First-principles data

gas-phase reaction [AlH2F]2 → 2 AlH2F
functional: ωB97M(2)//PBE0-D3(BJ)
remark: not checked against measurements
enthalpy of dissociation at 298 K: 178.0 kJ mol⁻¹